First-principles data

[PBE+D3(BJ)] TiPtTe4 [P2/m, No. 10], 2 GPa: net magnetic moment μ = 0.0 μB per atom
[PBEsol] ErTaC2 [R-3m]: net magnetic moment μ = 0.7 μB per atom
[LDA] FeRhO4, isolated sheet, same cell size and shape as FeCoO4: net magnetic moment μ = 0.5 μB per atom
[PBEsol] NbVO4 [Cmmm, No. 65], uniaxial strain ε = +2.25% along [001]: net magnetic moment μ = 0.3 μB per atom